Simulation summary

| compound | symmetry | functional | result |
|---|---|---|---|
| Au₄Ba₃La | P4/mmm | PET-OMat-S (machine-learned potential) | lowest optical-branch frequency at the BZ center (negative for an imaginary mode) 17.83 cm-1 |
| Ru3Rh4Co | Amm2 | SevenNet-l3i5 (machine-learned potential) | lowest optical-branch frequency at the BZ center (negative for an imaginary mode) 59.40 cm-1 |
| B₄V | Immm | N12 | lowest optical-branch frequency at the BZ center (negative for an imaginary mode) 414.9 cm-1 |
| Pd5Ni2Sb | I4/mmm | PET-OMat-S (machine-learned potential) | lowest optical-branch frequency at the BZ center (negative for an imaginary mode) 90.27 cm-1 |
| NaRbTe₂Zn | C2/c | MACE-MPA-0 (machine-learned potential) | lowest optical-branch frequency at the BZ center (negative for an imaginary mode) 23.41 cm-1 |
| F₆LiNaZr | P312 | PET-OMat-S (machine-learned potential) | lowest optical-branch frequency at the BZ center (negative for an imaginary mode) 113.5 cm-1 |
| Ca₂O₆RuSc | C2/m | MACE-MPA-0 (machine-learned potential) | lowest optical-branch frequency at the BZ center (negative for an imaginary mode) 88.45 cm-1 |
| AlAsGa₄N₆ | R3 | PBEsol | lowest optical-branch frequency at the BZ center (negative for an imaginary mode) 136.6 cm-1; ⟨ε_∞⟩ 7.261; zero-frequency electronic refractive index (directional average) 2.695 |